ZrGeO4 (Cmmm), -1.5% biaxial strain in the (001) plane by r²SCAN => strain energy 6.337 meV/atom, mean in-plane normal stress in the tension-positive convention -6.193 GPa